Calculated properties

PBEsol on HSE06 geometries predicts that substitutional strontium on the gallium site in GaN (charge +1, spin 1, about Cs symmetry, nucleus: Ga with 4 N at 1.91 to 1.96 Å, 1.96 Å from the atom with the most spin, mean of 2 alike) (remark: the isotropic part lacks core polarization) has an isotropic hf interaction constant a of ⁶⁹Ga of -29.0 MHz and an anisotropic part (A∥ − a<sub>iso</sub>)/2 of the ⁶⁹Ga hyperfine interaction of -0.58 MHz.
DD-PBE0 on HSE06 geometries predicts that a complex of substitutional beryllium on the gallium site and substitutional lithium on the gallium site in monoclinic Ga<sub>2</sub>O<sub>3</sub> (charge -2, spin 1/2, on the Ga site with 4 O at a mean 1.84 Å and the Ga site with 6 O at a mean 2.00 Å, about C1 symmetry, nucleus: Ga with 4 O at 1.81 to 1.86 Å, 3.37 Å from the atom with the most spin) (remark: the isotropic part lacks core polarization) has an isotropic hf interaction constant a of ⁶⁹Ga of -6.33 MHz and an anisotropic part (A∥ − a<sub>iso</sub>)/2 of the ⁶⁹Ga hyperfine interaction of 0.45 MHz.
hybrid DFT (HSE06) predicts that C on As's site next to a vacancy of As in zinc-blende GaAs [F-43m] (charge -1, spin 1/2, about C1 symmetry, nucleus: Ga with 3 As at 2.48 to 2.49 Å, with the most spin) (remark: this charge is never the stable one; the isotropic part lacks core polarization) has an isotropic hf interaction constant a of ⁶⁹Ga of 2012 MHz and an anisotropic part (A∥ − a<sub>iso</sub>)/2 of the ⁶⁹Ga hyperfine interaction of 69.3 MHz.
hybrid DFT (HSE06) predicts that a complex of a vacancy on the phosphorus sublattice and interstitial hydrogen in GaP (charge +1, spin 1/2, about Cs symmetry, nucleus: Ga with 4 P at 2.36 Å, 3.86 Å from the atom with the most spin) (remark: this charge is never the stable one; the isotropic part lacks core polarization) has an isotropic hf interaction constant a of ⁶⁹Ga of 87.8 MHz and an anisotropic part (A∥ − a<sub>iso</sub>)/2 of the ⁶⁹Ga hyperfine interaction of 5.31 MHz.